DFT results

Formula; Symmetry; System; Functional; Remark; Result
monoclinic hafnium oxide; P21/c; H interstitial paired with S substituting for O, O site type: 3 × Hf at mean 2.08 Å, spin polarization 0 μB at q = +1 and 1 μB at q = 0; HSE; one charge is never the lowest (negative U); "ΔQ (+1/0) 2.41 amu^½ Å; maximum ionic displacement between the +1 and 0 charge states 0.20 Å"
ZB gallium arsenide; -; As-site vacancy paired with Te substituting for As, net magnetization 0 μB (q = +2), 1 μB (q = +1); HSE; one charge is never the lowest (negative U); "ΔQ (+2/+1) 6.03 amu^½ Å; maximum ionic displacement between the +2 and +1 charge states 0.63 Å"
alpha-quartz silica; -; H interstitial paired with a Si-site vacancy, magnetic moment 1 μB in charge state 0 and 0 μB in charge state -1, metastable configuration in charge states 0 and -1; HSE; -; "ΔQ (0/-1) 3.08 amu^½ Å; maximum ionic displacement between the 0 and -1 charge states 0.41 Å"
corundum (alumina); -; Sn substituting for Al, net magnetization 1 μB (q = 0), 0 μB (q = -1); HSE; one charge is never the lowest (negative U); "ΔQ (0/-1) 2.40 amu^½ Å; maximum ionic displacement between the 0 and -1 charge states 0.18 Å"
α-quartz GeO2; P3121; vacancy of O, net spin 1 μB at charge +1 and 0 μB at charge 0, in a metastable form at charge +1; DD-r2SCAN; one charge is never the lowest (negative U); "ΔQ (+1/0) 4.69 amu^½ Å; maximum ionic displacement between the +1 and 0 charge states 0.35 Å"
diamond cubic Si; Fd-3m; Au on Si's site next to interstitial Na, net spin 0 μB at charge 0 and 1 μB at charge -1, in a metastable form at charge 0; HISS; the spin is unsure; "ΔQ (0/-1) 3.15 amu^½ Å; maximum ionic displacement between the 0 and -1 charge states 0.21 Å"
interstitial hydrogen near the interface between GeO2 and Ge(001); -; 5.0 Å from interface 1 in a-GeO2, bonded to 1 O for q = +1 and to 1 O for q = -1; HSE; "one site in one model; a metastable level; the H stays a proton, with its electrons on the stack's own atoms; not converged with the cell's size; its depth differs with its charge; this method missed its lab check; includes rebonding"; ΔQ (+1/0) 12.7 amu^½ Å
C; Fd-3m; Ag on C's site, net spin 2 μB at charge +1 and 3 μB at charge 0; r²SCAN; the spin is unsure; "ΔQ (+1/0) 0.96 amu^½ Å; maximum ionic displacement between the +1 and 0 charge states 0.08 Å"
4H-SiC; P63mc; vanadium (V, which isn't a vacancy) on Si's site next to a vacancy of C, on the hexagonal site of C and the hexagonal site of Si, net spin 1 μB at charge +2 and 2 μB at charge +1, in a metastable form at charge +2; HISS; -; "ΔQ (+2/+1) 0.90 amu^½ Å; maximum ionic displacement between the +2 and +1 charge states 0.09 Å"
interstitial H near the interface of amorphous Y2O3 on amorphous SiO2; -; 1.3 Å into the amorphous SiO2 from interface 1, bonded to 1 O at charge +1, bonded to 1 Si at charge -1; HSE; "one site in one model; one charge is only metastable; this method missed its lab check; includes rebonding"; ΔQ (+1/0) 4.7 amu^½ Å
m-zirconia; -; Au substituting for Zr, total magnetization (μB): 1 for q = +2, 0 for q = +1, metastable minimum for q = +1; r²SCAN; one charge would lose its carrier to a band; "ΔQ (+2/+1) 1.97 amu^½ Å; maximum ionic displacement between the +2 and +1 charge states 0.16 Å"
anatase (titanium dioxide); -; N substituting for O, net magnetization 1 μB (q = 0), 0 μB (q = -1); HSE; one charge is never the lowest (negative U); "ΔQ (0/-1) 1.66 amu^½ Å; maximum ionic displacement between the 0 and -1 charge states 0.12 Å"